DFT results

compound & space group & method & result \\
\hline
HoMnB4 & Pbam & r2SCAN & electrons per atom (filled shells, Ho 5d) 2.1; band centre from the Fermi level (filled shells, Ho 5d) -4.27 eV; electrons per atom (filled shells, Mn 3d) 5.7; band centre from the Fermi level (filled shells, Mn 3d) -2.72 eV; electrons per atom (filled shells, B 2p) 2.5; band centre from the Fermi level (filled shells, B 2p) -4.63 eV \\
CaPd$_2$AsP & I4/mmm, No. 139 & HSE06 & theoretical band gap 0.00 eV \\